Computed values

Compound & Case & Functional & Remark & Result \\
\hline
freestanding ZrO2 membrane with (010) faces and 6 cation layers, derived from the monoclinic P21/c polymorph & in-plane lattice: relaxed, reference area: as cut, surfaces: bare & r²SCAN+rVV10 & not checked against measurements; the k-mesh can miss a band edge & ionisation potential averaged over the two faces 8.21 eV; E_vac − E_CBM averaged over both faces 4.17 eV; calculated VBM–CBM gap (counting any surface states) 4.04 eV \\
vacuum-separated Hf0.5Zr0.5O2 (101) slab containing 12 cation planes and constructed from the non-centrosymmetric orthorhombic structure (space group Pca2_1) & c-axis polarization, alternating hafnium and zirconium planes, uncovered surfaces & one-shot HSE06 on r²SCAN+rVV10 orbitals and geometries & this method missed its lab check; it may have no barrier to the lower form; only metastable; the k-mesh can miss a band edge & IP (bulk VBM, P⁺ surface) 5.74 eV; ionization energy from the bulk VBM at the negative polar surface 9.09 eV \\
a free-standing (011) film of 8 cation layers cut from polar orthorhombic (Pca21) HfO2 & polar axis c, with 1 × (O²⁻ added on the positive face and O²⁻ taken off on the negative face) per 37 Å² cell & one-shot HSE06 on r²SCAN+rVV10 orbitals and geometries & not checked against measurements; it may have no barrier to the lower form; only metastable; the k-mesh can miss a band edge & surface ionization energy at the positive end of the polarization 7.68 eV; ionisation energy I of the surface with negative bound charge 6.00 eV; electron affinity χ of the positively poled surface 3.11 eV; electron affinity (EA) on the face with negative polarisation charge 1.43 eV; calculated VBM–CBM gap (counting any surface states) 4.57 eV \\